First-principles data

* free-standing (011) slab of polar orthorhombic (Pca21) Hf0.5Zr0.5O2 with 4 cation layers, polar axis along c, alternating Hf and Zr planes, 3 H2O adsorbed on each surface and 1 H⁺ transferred from the positive to the negative surface per 37 Å² cell: one-shot HSE06 on r2SCAN+rVV10 orbitals and geometries (remark: not checked against measurements; the bare film is only metastable) ΔE_ads per cell for H2O on the clean film (negative for exothermic adsorption) -8.090 eV